Relaxed structures from a DFT study of these cases:
- dicarbonyl(methylcyclopentadienyl)(nitrosyl)molybdenum adsorbed on a full inhibitor layer of butanethiol (bound by BuSH → C4H9S* + ½ H2; 6.1 per nm²) on bare W(110)
- the reaction Mo(MeCp)(CO)2(NO) → O* + C8H7MoNO2* (Mo(MeCp)(CO)2(NO) = dicarbonyl(methylcyclopentadienyl)(nitrosyl)molybdenum) at a full inhibitor layer of butanethiol (bound by BuSH → C4H9S* + ½ H2; 6.1 per nm²) on bare W(110)
- the reaction [C4H9S]* + Mo(MeCp)(CO)2(NO) → MeCp* + [C4H9S]Mo(CO)2(NO) (Mo(MeCp)(CO)2(NO) = dicarbonyl(methylcyclopentadienyl)(nitrosyl)molybdenum) at a full inhibitor layer of butanethiol (bound by BuSH → C4H9S* + ½ H2; 6.1 per nm²) on bare W(110)
- the reaction Mo(MeCp)(CO)2(NO) → Mo(MeCp)(CO)(NO)* + CO* (Mo(MeCp)(CO)2(NO) = dicarbonyl(methylcyclopentadienyl)(nitrosyl)molybdenum) at a full inhibitor layer of butanethiol (bound by BuSH → C4H9S* + ½ H2; 6.1 per nm²) on bare W(110)
- dicarbonyl(methylcyclopentadienyl)(nitrosyl)molybdenum adsorbed on a full inhibitor layer of butanethiol (bound by BuSH → C4H9S* + ½ H2; 6.1 per nm²), less one molecule per cell, on bare W(110)
- the reaction Mo(MeCp)(CO)2(NO) → Mo(MeCp)(CO)2(NO)* (between the inhibitors; Mo(MeCp)(CO)2(NO) = dicarbonyl(methylcyclopentadienyl)(nitrosyl)molybdenum) at a full inhibitor layer of butanethiol (bound by BuSH → C4H9S* + ½ H2; 6.1 per nm²), less one molecule per cell, on bare W(110)
- the reaction Mo(MeCp)(CO)2(NO) → O* + C8H7MoNO2* (Mo(MeCp)(CO)2(NO) = dicarbonyl(methylcyclopentadienyl)(nitrosyl)molybdenum) at a full inhibitor layer of butanethiol (bound by BuSH → C4H9S* + ½ H2; 6.1 per nm²), less one molecule per cell, on bare W(110)
- the reaction [C4H9S]* + Mo(MeCp)(CO)2(NO) → MeCp* + [C4H9S]Mo(CO)2(NO) (Mo(MeCp)(CO)2(NO) = dicarbonyl(methylcyclopentadienyl)(nitrosyl)molybdenum) at a full inhibitor layer of butanethiol (bound by BuSH → C4H9S* + ½ H2; 6.1 per nm²), less one molecule per cell, on bare W(110)

They can include metastable forms and reference structures, such as a clean host or a free molecule. Learned potentials proposed many of the starting structures, and made any amorphous part.

A slab (C44H88MoNO3S9W84), relaxed in r2SCAN+rVV10 with the first 42 atoms held:
230
Lattice="12.9382 0 0 -5.9863 11.47 0 0 0 32.5" pbc="T T F"
W 3.862 0.273 6
W 11.586 0.819 6
W 6.373 1.365 6
W 1.159 1.912 6
W 8.883 2.458 6
W 3.669 3.004 6
W -1.545 3.55 6
W 6.179 4.096 6
W 0.965 4.643 6
W 8.69 5.189 6
W 3.476 5.735 6
W -1.738 6.281 6
W 5.986 6.827 6
W 0.772 7.374 6
W 8.497 7.92 6
W 3.283 8.466 6
W -1.931 9.012 6
W 5.793 9.558 6
W 0.579 10.104 6
W -4.635 10.651 6
W 3.09 11.197 6
W 0 0 8.235
W 7.724 0.546 8.235
W 2.51 1.092 8.235
W 10.235 1.639 8.235
W 5.021 2.185 8.235
W -0.193 2.731 8.235
W 7.531 3.277 8.235
W 2.317 3.823 8.235
W 10.042 4.37 8.235
W 4.828 4.916 8.235
W -0.386 5.462 8.235
W 7.338 6.008 8.235
W 2.124 6.554 8.235
W -3.09 7.101 8.235
W 4.635 7.647 8.235
W -0.579 8.193 8.235
W 7.145 8.739 8.235
W 1.931 9.285 8.235
W -3.283 9.832 8.235
W 4.441 10.378 8.235
W -0.772 10.924 8.235
W 3.858 0.275 10.449
W 8.878 2.466 10.449
W 3.684 2.997 10.444
W -4.623 10.651 10.446
W 11.589 0.819 10.485
W 6.383 1.354 10.452
W 1.164 1.913 10.495
W -1.544 3.557 10.5
W 6.17 4.102 10.458
W 0.972 4.638 10.492
W 8.691 5.186 10.457
W 3.471 5.739 10.505
W -1.75 6.287 10.452
W 5.987 6.829 10.476
W 0.752 7.361 10.484
W 8.489 7.92 10.454
W 3.275 8.449 10.473
W -1.925 9.011 10.452
W 5.792 9.562 10.495
W 0.578 10.098 10.465
W 3.104 11.205 10.491
W 7.713 0.551 12.618
W 2.518 1.098 12.623
W 5.019 2.166 12.637
W -0.205 2.708 12.613
W 7.523 3.266 12.629
W 10.037 4.369 12.627
W 4.85 4.897 12.627
W -3.099 7.097 12.623
W -0.592 8.202 12.633
W 7.16 8.744 12.611
W -3.277 9.821 12.632
W 4.391 10.291 12.63
W -0.788 10.924 12.643
W 2.349 3.783 12.741
W 7.338 5.994 12.655
W 2.117 6.605 12.678
W 1.887 9.289 12.665
W 10.196 1.638 12.769
W -0.429 5.478 12.776
W 4.636 7.612 12.801
W -5.96 11.432 12.76
S 11.248 0.238 14.436
S 9.057 3.069 14.521
S 0.669 4.108 14.453
S -1.568 6.872 14.52
S 6.579 7.356 14.528
S 0.798 10.634 14.483
S -4.136 11.103 14.518
S 4.241 3.43 14.555
S 3.333 6.803 14.756
H 6.912 1.237 15.725
H 2.465 8.885 15.711
H 3.701 0.555 15.753
H 6.238 3.989 15.771
H 9.092 5.108 15.812
H 8.469 8.142 15.797
H -1.378 8.925 15.776
H 0.087 7.935 15.933
C 7.276 0.23 15.951
H 8.369 0.241 15.954
C 2.633 0.498 15.988
H 2.231 1.515 15.998
C 5.181 4.131 16.015
C 9.54 4.127 15.998
H 10.628 4.231 15.96
H 4.958 5.2 16.027
C -1.006 7.915 15.973
C 3.213 8.153 16.024
C 7.393 8.164 15.996
H 4.19 8.645 16.008
H 7.064 9.206 15.991
C 11.661 0.855 16.141
H -0.193 0.98 16.119
H 11.198 1.842 16.182
C 1.049 4.696 16.183
H 2.136 4.792 16.193
H 0.616 5.696 16.217
H 0.966 2.818 17.237
H 7.361 6.403 17.226
H -2.636 7.337 17.243
H -3.196 10.206 17.204
H 5.683 10.448 17.196
C 0.71 11.135 17.232
H -0.386 11.157 17.177
H 4.143 11.284 17.239
H 5.092 2.403 17.296
H 9.424 2.454 17.346
H 3.66 3.407 17.349
C 4.756 3.447 17.3
H 7.961 3.401 17.253
C 9.053 3.485 17.282
H -0.544 3.711 17.256
C 0.545 3.826 17.313
C -1.539 7.339 17.27
H 5.906 7.372 17.324
C 7 7.439 17.267
H 0.984 10.077 17.32
C -3.648 11.205 17.264
C 5.226 11.441 17.283
H -1.243 6.286 17.359
C 2.922 7.546 17.388
H -4.728 11.038 17.351
H 3.489 6.612 17.497
H 1.866 7.258 17.451
H 3.918 0.604 18.442
H 6.863 1.467 18.401
H -1.346 9.161 18.404
H 2.749 9.422 18.443
C 7.169 0.417 18.474
H 8.266 0.432 18.484
C 2.836 0.457 18.513
H 2.404 1.465 18.538
C 5.279 4.166 18.54
H 6.37 4.25 18.482
C 9.483 4.25 18.532
H 10.574 4.357 18.527
H 4.906 5.197 18.536
H 9.086 5.271 18.49
C -1.048 8.11 18.49
H 0.048 8.113 18.495
C 7.53 8.13 18.517
H 8.622 8.195 18.463
C 3.275 8.468 18.549
H 4.342 8.711 18.494
H 7.176 9.167 18.534
C 11.598 0.613 18.616
H -0.254 0.754 18.64
H 11.171 1.622 18.655
C 0.932 4.448 18.657
H 2.022 4.566 18.692
H 0.525 5.464 18.709
C 4.879 3.478 19.839
C 9.041 3.564 19.82
H 7.452 6.389 19.815
C 7.111 7.429 19.801
C -1.566 7.535 19.8
H -2.657 7.589 19.844
H -3.046 10.189 19.815
C -3.492 11.188 19.802
H -0.426 11.267 19.802
C 0.666 11.279 19.771
C 5.168 11.291 19.838
H 5.272 2.459 19.886
H 9.428 2.542 19.873
H 0.882 2.636 19.858
H 3.791 3.41 19.928
H -0.628 3.542 19.87
H 7.952 3.5 19.884
C 0.46 3.644 19.861
H -1.284 6.483 19.911
H 6.022 7.416 19.903
C 2.957 7.848 19.904
H 1.002 10.244 19.883
H 5.621 10.296 19.856
H -4.573 11.065 19.915
H 4.083 11.159 19.851
H 3.477 6.892 20.027
H 1.886 7.65 20.005
H 6.999 0.366 20.644
H 2.864 0.252 20.68
H 5.251 4.021 20.711
H 9.397 4.097 20.705
H 7.521 7.936 20.676
H -1.173 8.086 20.657
H 3.255 8.501 20.727
H 11.444 0.325 20.761
H 0.757 4.124 20.796
H 9.299 6.406 21.545
O -1.296 10.25 22.386
H 6.645 6.679 22.479
O 7.199 9.974 22.486
C 9.463 6.407 22.611
H -1.251 6.51 22.779
C -2.086 9.596 22.915
C -4.854 9.429 22.987
H 6.763 5.08 23.209
C -2.213 6.453 23.265
C 6.98 6.14 23.365
C 8.441 6.33 23.608
Mo -3.383 8.435 23.845
H 6.391 6.48 24.217
C -2.439 6.407 24.662
C 9.09 6.337 24.87
N -3.398 9.52 25.303
H -1.682 6.429 25.431
H 8.593 6.29 25.828
O -3.409 10.148 26.292

A slab (C44H88MoNO3S9W84), relaxed in r2SCAN+rVV10 with the first 42 atoms held:
230
Lattice="12.9382 0 0 -5.9863 11.47 0 0 0 32.5" pbc="T T F"
W 3.862 0.273 6
W 11.586 0.819 6
W 6.373 1.365 6
W 1.159 1.912 6
W 8.883 2.458 6
W 3.669 3.004 6
W -1.545 3.55 6
W 6.179 4.096 6
W 0.965 4.643 6
W 8.69 5.189 6
W 3.476 5.735 6
W -1.738 6.281 6
W 5.986 6.827 6
W 0.772 7.374 6
W 8.497 7.92 6
W 3.283 8.466 6
W -1.931 9.012 6
W 5.793 9.558 6
W 0.579 10.104 6
W -4.635 10.651 6
W 3.09 11.197 6
W 0 0 8.235
W 7.724 0.546 8.235
W 2.51 1.092 8.235
W 10.235 1.639 8.235
W 5.021 2.185 8.235
W -0.193 2.731 8.235
W 7.531 3.277 8.235
W 2.317 3.823 8.235
W 10.042 4.37 8.235
W 4.828 4.916 8.235
W -0.386 5.462 8.235
W 7.338 6.008 8.235
W 2.124 6.554 8.235
W -3.09 7.101 8.235
W 4.635 7.647 8.235
W -0.579 8.193 8.235
W 7.145 8.739 8.235
W 1.931 9.285 8.235
W -3.283 9.832 8.235
W 4.441 10.378 8.235
W -0.772 10.924 8.235
W 3.857 0.275 10.449
W 8.878 2.466 10.449
W 3.684 2.997 10.444
W -4.624 10.651 10.446
W 11.588 0.819 10.484
W 6.382 1.353 10.452
W 1.164 1.912 10.495
W -1.545 3.557 10.499
W 6.17 4.102 10.457
W 0.971 4.638 10.492
W 8.691 5.186 10.458
W 3.471 5.74 10.506
W -1.75 6.287 10.452
W 5.988 6.83 10.478
W 0.752 7.361 10.484
W 8.488 7.92 10.454
W 3.276 8.449 10.474
W -1.925 9.011 10.452
W 5.792 9.562 10.497
W 0.578 10.098 10.464
W 3.104 11.205 10.491
W 7.713 0.55 12.618
W 2.518 1.1 12.621
W 5.019 2.167 12.638
W -0.204 2.709 12.613
W 7.522 3.266 12.627
W 10.037 4.368 12.627
W 4.851 4.898 12.625
W -3.1 7.097 12.622
W -0.593 8.203 12.632
W 7.16 8.744 12.612
W -3.277 9.822 12.631
W 4.392 10.291 12.632
W -0.79 10.925 12.642
W 2.349 3.783 12.743
W 7.338 5.995 12.659
W 2.117 6.604 12.679
W 1.887 9.289 12.665
W 10.197 1.637 12.77
W -0.429 5.477 12.779
W 4.636 7.612 12.807
W -5.961 11.433 12.761
S 11.25 0.239 14.438
S 9.053 3.063 14.516
S 0.669 4.109 14.455
S -1.568 6.876 14.512
S 6.573 7.363 14.534
S 0.791 10.629 14.48
S -4.143 11.103 14.515
S 4.244 3.436 14.555
S 3.325 6.808 14.763
H 3.681 0.614 15.729
H 6.907 1.235 15.717
H 2.462 8.899 15.702
H 6.245 4.008 15.761
H 9.058 5.093 15.812
H 8.443 8.187 15.814
H -1.414 8.91 15.797
C 7.262 0.226 15.948
H 10.613 4.248 15.947
H 8.356 0.23 15.962
C 2.618 0.529 15.971
H 2.188 1.535 15.979
C 5.188 4.148 16.008
C 9.528 4.121 15.992
H 4.962 5.216 16.016
C -1.031 7.902 15.985
H 0.062 7.936 15.958
C 3.199 8.162 16.027
C 7.366 8.192 16.006
H 4.181 8.646 16.022
H 7.019 9.228 15.99
C 11.679 0.849 16.143
H -0.171 0.927 16.128
H 11.259 1.856 16.176
C 1.053 4.694 16.185
H 2.142 4.756 16.204
H 0.654 5.709 16.21
H 0.895 2.824 17.243
H 7.975 3.332 17.242
H -2.673 7.248 17.198
H -3.151 10.251 17.197
H 5.61 10.448 17.204
C 0.681 11.139 17.225
H -0.415 11.169 17.16
H 4.113 11.355 17.244
H 5.104 2.424 17.292
C 4.769 3.468 17.296
C 9.062 3.467 17.279
H -0.581 3.773 17.253
C 0.511 3.848 17.315
H -1.242 6.254 17.349
H 7.356 6.442 17.251
C -1.578 7.294 17.26
H 5.889 7.392 17.344
C 6.982 7.473 17.285
H 0.946 10.079 17.321
C -3.631 11.236 17.255
C 5.202 11.461 17.288
H 9.483 2.457 17.356
H 3.673 3.429 17.351
H 1.824 7.293 17.444
C 2.884 7.566 17.391
H -4.704 11.037 17.354
H 3.438 6.625 17.513
H 3.922 0.695 18.404
H 6.837 1.476 18.387
H -1.517 9.103 18.421
H 2.729 9.455 18.424
C 7.136 0.426 18.465
H 8.232 0.434 18.488
C 2.845 0.514 18.492
H 2.383 1.508 18.515
C 5.299 4.189 18.533
H 6.391 4.266 18.474
C 9.442 4.272 18.519
H 10.525 4.445 18.517
H 4.932 5.221 18.528
H 8.986 5.267 18.458
C -1.169 8.068 18.508
C 7.506 8.178 18.532
H 8.595 8.275 18.463
C 3.235 8.492 18.55
H 4.308 8.715 18.512
C 11.602 0.618 18.619
H -0.244 0.705 18.646
H -0.075 8.127 18.556
H 7.122 9.205 18.551
H 11.225 1.646 18.656
C 0.914 4.458 18.659
H 2.007 4.54 18.698
H 0.54 5.488 18.707
H -2.802 7.336 19.743
C 4.897 3.506 19.835
C 9.035 3.589 19.819
H 7.51 6.442 19.842
C -1.715 7.435 19.78
C 7.124 7.465 19.822
H -2.979 10.257 19.809
C -3.445 11.247 19.79
H 4.042 11.234 19.849
H -0.479 11.298 19.764
C 0.615 11.297 19.758
C 5.132 11.321 19.843
H 5.28 2.483 19.879
H 9.516 2.612 19.916
H 0.796 2.651 19.861
H 7.955 3.424 19.858
H 3.808 3.45 19.927
H -0.681 3.611 19.868
C 0.41 3.673 19.862
H -1.307 6.432 19.934
H 6.037 7.409 19.929
C 2.884 7.892 19.905
H 0.943 10.259 19.874
H 5.545 10.31 19.871
H -4.52 11.098 19.921
H 1.809 7.702 19.986
H 3.395 6.936 20.053
H 6.942 0.385 20.634
H 2.903 0.333 20.659
H 5.281 4.045 20.704
H 9.312 4.19 20.687
H -1.478 8.032 20.663
H 7.519 7.984 20.698
H 3.17 8.555 20.725
H 11.422 0.351 20.765
H 0.72 4.145 20.798
H -0.878 10.056 21.697
O 9.586 6.322 22.29
H -0.042 7.401 22.295
O 7.42 10.3 22.383
N -3.264 7.362 22.829
C -1.061 10.01 22.76
C -4.6 9.783 22.855
H 3.773 0.411 23.143
H 1.283 8.096 23.225
C 0.23 7.803 23.271
C -1.755 10.982 23.528
C -0.614 8.979 23.64
Mo -3.002 8.954 23.666
H 0.136 7.005 24.007
C -1.054 9.321 24.948
C -1.752 10.566 24.879
C -4.125 8.42 25.197
H -2.196 11.092 25.709
H -0.857 8.753 25.844
O 8.193 8.111 26.117

A slab (C40H79MoNO3S8W84), relaxed in r2SCAN+rVV10 with the first 42 atoms held:
216
Lattice="12.9382 0 0 -5.9863 11.47 0 0 0 32.5" pbc="T T F"
W 3.862 0.273 6
W 11.586 0.819 6
W 6.373 1.365 6
W 1.159 1.912 6
W 8.883 2.458 6
W 3.669 3.004 6
W -1.545 3.55 6
W 6.179 4.096 6
W 0.965 4.643 6
W 8.69 5.189 6
W 3.476 5.735 6
W -1.738 6.281 6
W 5.986 6.827 6
W 0.772 7.374 6
W 8.497 7.92 6
W 3.283 8.466 6
W -1.931 9.012 6
W 5.793 9.558 6
W 0.579 10.104 6
W -4.635 10.651 6
W 3.09 11.197 6
W 0 0 8.235
W 7.724 0.546 8.235
W 2.51 1.092 8.235
W 10.235 1.639 8.235
W 5.021 2.185 8.235
W -0.193 2.731 8.235
W 7.531 3.277 8.235
W 2.317 3.823 8.235
W 10.042 4.37 8.235
W 4.828 4.916 8.235
W -0.386 5.462 8.235
W 7.338 6.008 8.235
W 2.124 6.554 8.235
W -3.09 7.101 8.235
W 4.635 7.647 8.235
W -0.579 8.193 8.235
W 7.145 8.739 8.235
W 1.931 9.285 8.235
W -3.283 9.832 8.235
W 4.441 10.378 8.235
W -0.772 10.924 8.235
W 3.859 0.275 10.455
W 11.583 0.813 10.483
W 6.376 1.358 10.46
W 1.168 1.912 10.487
W 8.881 2.466 10.463
W 3.682 3.004 10.459
W -1.549 3.559 10.487
W 6.171 4.102 10.461
W 0.957 4.629 10.478
W 8.693 5.187 10.455
W 3.465 5.727 10.497
W -1.744 6.293 10.46
W 5.983 6.826 10.466
W 0.771 7.36 10.497
W 8.489 7.919 10.46
W 3.278 8.458 10.453
W -1.922 9.007 10.461
W 5.8 9.566 10.485
W 0.58 10.101 10.466
W -4.627 10.653 10.463
W 3.094 11.207 10.486
W 7.712 0.556 12.616
W 2.516 1.084 12.62
W 5.018 2.172 12.647
W -0.228 2.674 12.598
W 7.514 3.271 12.644
W 10.032 4.371 12.62
W 4.825 4.929 12.647
W 2.163 6.618 12.615
W -3.099 7.092 12.647
W -0.566 8.197 12.647
W 7.159 8.733 12.616
W -3.281 9.813 12.645
W 4.408 10.323 12.619
W -0.782 10.917 12.65
W 7.337 5.997 12.65
W 4.633 7.625 12.69
W 1.913 9.274 12.69
W 10.208 1.63 12.773
W 2.332 3.804 12.774
W -0.41 5.466 12.775
W 6.956 11.442 12.772
S 0.563 3.979 14.416
S 11.17 0.133 14.485
S 9.06 3.145 14.544
S 4.107 3.472 14.521
S -1.523 6.888 14.523
S 6.385 7.28 14.492
S 0.796 10.664 14.491
S -4.105 11.126 14.546
H 3.815 0.457 15.746
H 6.62 1.26 15.709
H 8.889 5.229 15.747
H 8.294 8.091 15.706
H 5.801 4.642 15.783
H -1.265 8.927 15.79
C 7.164 0.338 15.935
H 8.234 0.554 15.902
C 7.226 8.143 15.937
H 4.628 9.015 15.927
H 6.919 9.191 15.91
H 3.145 9.91 15.941
C 2.749 0.483 15.991
H 2.425 1.527 16.003
C 9.401 4.293 15.99
C 4.745 4.448 15.992
H 10.477 4.482 16.001
H 4.201 5.398 15.977
C -0.951 7.899 15.996
H 0.142 7.854 15.982
C 0.565 3.98 16.262
C 4.891 11.119 16.265
C 4.115 9.833 16.441
H 0.308 1.858 16.511
H -1.19 2.76 16.512
H 1.618 4.015 16.546
H 0.103 4.927 16.547
H 10.364 0.509 16.705
H 5.892 11.063 16.704
C -0.153 2.787 16.865
H 5.059 2.706 17.203
H 7.823 3.494 17.202
H 7.208 6.422 17.214
H -2.642 7.374 17.207
C 6.86 7.462 17.238
H -3.219 10.186 17.205
H -0.33 10.992 17.22
C 0.752 11.167 17.238
C 4.539 3.67 17.274
C 8.908 3.652 17.272
C -1.547 7.355 17.278
H 5.77 7.411 17.332
H 1.214 10.178 17.329
C -3.578 11.222 17.273
H 9.35 2.653 17.372
H 3.476 3.432 17.401
H -1.271 6.301 17.401
H -4.669 11.154 17.374
H 3.639 7.359 17.599
H 2.145 8.265 17.668
C 3.924 9.489 17.917
C 3.145 8.194 18.101
H 4.07 0.518 18.411
H 8.181 0.761 18.426
H 6.605 1.508 18.398
C -0.112 2.855 18.392
H 6.085 4.675 18.387
H 8.823 5.48 18.41
H 8.531 8.169 18.402
H -1.366 9.186 18.399
H 7.146 9.23 18.43
H 4.903 9.408 18.403
H 3.406 10.312 18.423
C 2.983 0.422 18.517
C 7.108 0.537 18.456
C 5.023 4.434 18.502
C 9.235 4.47 18.517
C -1.091 8.132 18.509
C 7.437 8.173 18.458
H 2.601 1.446 18.583
H 10.321 4.6 18.587
H 4.497 5.393 18.558
H 0.003 8.106 18.563
H 0.932 2.896 18.723
H -0.56 3.798 18.723
O 1.542 5.593 18.661
H -0.365 0.735 18.786
H 11.065 1.649 18.788
C -0.818 1.689 19.07
H 3.034 7.928 19.156
H 7.633 3.673 19.745
H 5.337 2.704 19.785
C 4.794 3.654 19.788
C 8.714 3.824 19.794
N 1.461 5.469 19.831
H 7.28 6.502 19.839
C 6.976 7.55 19.769
H -2.769 7.613 19.794
C -1.676 7.564 19.794
H 5.884 7.579 19.842
H -2.974 10.107 19.753
H 1.299 10.355 19.841
C -3.339 11.137 19.797
H -0.292 11.111 19.843
C 0.779 11.315 19.769
H 3.735 3.426 19.914
H -1.397 6.515 19.91
H 9.177 2.847 19.954
H -4.42 11.096 19.953
H -0.765 1.775 20.157
H 7.053 0.451 20.631
H 7.387 8.078 20.632
H 3.087 0.148 20.672
H 5.118 4.221 20.664
H 8.935 4.436 20.67
H -1.316 8.102 20.674
H 1.909 8.415 21.435
Mo 1.414 5.398 21.649
C -0.472 4.838 21.738
H 4.122 6.89 21.677
C 1.845 3.48 21.755
O -1.578 4.517 21.826
O 2.118 2.363 21.87
C 2.062 7.627 22.158
C 3.229 6.818 22.282
H 4.717 4.598 23.097
C 1.132 7.206 23.138
C 3.028 5.898 23.346
H 0.154 7.628 23.307
C 4.03 4.926 23.877
C 1.727 6.139 23.875
H 3.545 4.045 24.297
H 4.62 5.392 24.67
H 1.283 5.615 24.708

A slab (C40H79MoNO3S8W84), relaxed in r2SCAN+rVV10 with the first 42 atoms held:
216
Lattice="12.9382 0 0 -5.9863 11.47 0 0 0 32.5" pbc="T T F"
W 3.862 0.273 6
W 11.586 0.819 6
W 6.373 1.365 6
W 1.159 1.912 6
W 8.883 2.458 6
W 3.669 3.004 6
W -1.545 3.55 6
W 6.179 4.096 6
W 0.965 4.643 6
W 8.69 5.189 6
W 3.476 5.735 6
W -1.738 6.281 6
W 5.986 6.827 6
W 0.772 7.374 6
W 8.497 7.92 6
W 3.283 8.466 6
W -1.931 9.012 6
W 5.793 9.558 6
W 0.579 10.104 6
W -4.635 10.651 6
W 3.09 11.197 6
W 0 0 8.235
W 7.724 0.546 8.235
W 2.51 1.092 8.235
W 10.235 1.639 8.235
W 5.021 2.185 8.235
W -0.193 2.731 8.235
W 7.531 3.277 8.235
W 2.317 3.823 8.235
W 10.042 4.37 8.235
W 4.828 4.916 8.235
W -0.386 5.462 8.235
W 7.338 6.008 8.235
W 2.124 6.554 8.235
W -3.09 7.101 8.235
W 4.635 7.647 8.235
W -0.579 8.193 8.235
W 7.145 8.739 8.235
W 1.931 9.285 8.235
W -3.283 9.832 8.235
W 4.441 10.378 8.235
W -0.772 10.924 8.235
W 3.858 0.275 10.455
W 11.581 0.812 10.485
W 6.376 1.358 10.46
W 1.168 1.912 10.488
W 8.882 2.466 10.463
W 3.682 3.003 10.459
W -1.549 3.559 10.487
W 6.171 4.102 10.46
W 0.957 4.628 10.48
W 8.694 5.186 10.455
W 3.465 5.727 10.496
W -1.744 6.292 10.46
W 5.983 6.826 10.465
W 0.77 7.36 10.497
W 8.489 7.919 10.46
W 3.278 8.458 10.451
W -1.922 9.007 10.461
W 5.801 9.566 10.486
W 0.579 10.1 10.465
W -4.627 10.653 10.463
W 3.093 11.207 10.485
W 7.71 0.554 12.616
W 2.514 1.082 12.622
W 5.018 2.171 12.646
W -0.228 2.672 12.596
W 7.514 3.271 12.644
W 10.033 4.369 12.622
W 4.826 4.93 12.645
W 7.339 5.996 12.649
W 2.164 6.619 12.613
W -3.099 7.092 12.648
W -0.567 8.197 12.649
W 7.159 8.731 12.616
W -3.28 9.812 12.643
W 4.407 10.321 12.615
W -0.784 10.919 12.648
W 4.633 7.625 12.689
W 1.912 9.274 12.689
W 10.208 1.631 12.771
W 2.334 3.804 12.772
W -0.41 5.468 12.776
W 6.958 11.442 12.774
S 0.564 3.975 14.41
S 11.164 0.127 14.485
S 9.057 3.151 14.547
S 4.113 3.472 14.521
S -1.528 6.888 14.527
S 6.377 7.273 14.489
S 0.788 10.654 14.489
S -4.114 11.114 14.545
H 3.802 0.45 15.745
H 6.614 1.258 15.692
H 8.283 8.084 15.709
H 5.834 4.618 15.768
H 8.843 5.23 15.75
H -1.332 8.927 15.802
C 7.158 0.338 15.924
H 8.228 0.554 15.89
C 7.213 8.144 15.932
H 4.608 8.998 15.917
H 6.912 9.193 15.895
H 3.129 9.898 15.914
C 2.734 0.493 15.981
H 2.42 1.54 15.97
C 9.378 4.306 15.993
C 4.776 4.443 15.985
H 10.45 4.521 16.001
H 4.247 5.4 15.973
C -0.978 7.911 16.004
H 0.115 7.906 15.983
C 0.573 3.947 16.254
C 4.874 11.102 16.261
C 4.092 9.818 16.426
H 0.253 1.833 16.477
H -1.218 2.775 16.474
H 1.628 3.936 16.532
H 0.149 4.906 16.558
H 10.348 0.491 16.702
H 5.873 11.04 16.703
C -0.185 2.77 16.839
H 5.058 2.692 17.191
H 7.825 3.466 17.208
H 7.175 6.432 17.221
H -2.64 7.292 17.215
C 6.837 7.475 17.237
H -3.278 10.218 17.23
H -0.336 10.997 17.214
C 0.746 11.177 17.233
C 4.562 3.668 17.267
C 8.904 3.655 17.276
C -1.546 7.347 17.291
H 5.747 7.436 17.328
H 1.213 10.192 17.334
C -3.609 11.264 17.277
H 9.374 2.669 17.377
H 3.495 3.458 17.4
H -1.2 6.317 17.435
H -4.701 11.226 17.383
H 3.609 7.339 17.599
H 2.112 8.243 17.602
C 3.879 9.474 17.899
C 3.097 8.18 18.072
H 4.064 0.522 18.402
C 7.095 0.564 18.441
H 8.165 0.799 18.408
H 6.58 1.528 18.374
C -0.157 2.82 18.367
H 6.142 4.613 18.388
H 8.761 5.479 18.411
H 8.512 8.185 18.392
H -1.504 9.209 18.371
H 7.128 9.247 18.422
H 4.85 9.392 18.4
H 3.355 10.299 18.396
C 2.974 0.479 18.503
H 2.639 1.521 18.528
C 5.069 4.417 18.495
C 9.21 4.485 18.519
H 4.583 5.397 18.542
C -1.156 8.179 18.51
C 7.418 8.19 18.453
H 10.29 4.653 18.585
O 1.812 5.371 18.646
H -0.063 8.235 18.572
H 12.475 0.703 18.737
H 10.988 1.65 18.731
H 0.883 2.833 18.71
H -0.585 3.772 18.703
C 12.041 1.665 19.025
H 2.948 7.926 19.125
H 5.302 2.683 19.79
H 7.642 3.629 19.754
C 4.794 3.651 19.78
C 8.716 3.825 19.8
N 1.625 5.34 19.809
H 7.266 6.523 19.84
H -2.803 7.535 19.776
C -1.712 7.609 19.807
H 5.869 7.596 19.844
C 6.961 7.571 19.767
H -3.058 10.217 19.814
H -0.288 11.113 19.83
C -3.389 11.259 19.808
C 0.777 11.351 19.761
H 3.725 3.458 19.885
H 1.331 10.411 19.85
H -4.474 11.259 19.949
H 9.22 2.87 19.967
H -1.319 6.607 19.991
H -0.857 1.74 20.114
H 7.025 0.506 20.617
H 7.373 8.103 20.628
H 3.041 0.293 20.668
H 5.118 4.207 20.663
H 8.912 4.451 20.672
H -1.446 8.233 20.664
H 1.227 8.457 21.135
O -1.444 4.122 21.588
C -0.389 4.593 21.575
Mo 1.39 5.439 21.611
H 3.704 7.478 21.585
C 1.512 7.788 21.933
C 2.124 3.649 21.993
C 2.818 7.265 22.167
O 2.569 2.621 22.276
C 0.649 7.257 22.921
H -0.405 7.465 23.019
H 4.708 5.502 23.221
C 2.769 6.415 23.303
C 1.421 6.411 23.77
C 3.931 5.734 23.949
H 3.63 4.806 24.434
H 1.058 5.874 24.634
H 4.368 6.383 24.712
